{"formula": "one Cs atom on suspended single-layer 1H-MoSe2 with one O substituting for Se on the upper side", "case": "where it lands from above, in a periodic sheet of 81 atoms", "xc": "r²SCAN+rVV10", "remark": "the spin state depends on the k-mesh", "highest filled level relative to the vacuum (on the atom's side) [eV]": -3.43, "lowest empty level relative to the vacuum (on the atom's side) [eV]": -3.34}